1. interstitial O near the interface of amorphous Al2O3 on amorphous In3GaZn2O8, 7.3 Å into the amorphous In3GaZn2O8 from interface 2, bonded to 1 In + 1 O + 1 Zn at charge +2, bonded to 2 In + 2 Zn at charge -2: HSE06 (remark: one site in one model; the glass itself may hold the carrier; this method missed its lab check) 0/-2 trap level above the valence band edge of amorphous In3GaZn2O8 1.74 eV, trap depth below the conduction band of amorphous In3GaZn2O8, 0/-2 transition 0.53 eV, 0/-2 trap level above the valence band edge of amorphous Al2O3 2.20 eV, trap depth below the conduction band of amorphous Al2O3, 0/-2 transition 3.24 eV
2. Fe-on-In substitutional defect near the amorphous HfO2/amorphous In3GaZn2O8 heterointerface, distance to interface 2 = 0.7 Å, in a-In3GaZn2O8, O coordination number 6: r2SCAN (remark: one site in one model; one charge is only metastable; the glass itself may hold the carrier; includes a wider rearrangement of the stack; not converged with the cell's size) +2/+1 trap level above the valence band edge of amorphous In3GaZn2O8 -0.03 eV